SrBaAs [I4/mmm] was studied in PET-OMat-S (machine-learned potential), where its Voigt–Reuss–Hill shear modulus equals 18.56 GPa, its E_Hill equals 44.77 GPa, its single-crystal elastic constant C11 equals 46.77 GPa, its single-crystal elastic constant C12 equals 0.87 GPa, its single-crystal elastic constant C13 equals 17.28 GPa and its single-crystal elastic constant C33 equals 83.29 GPa.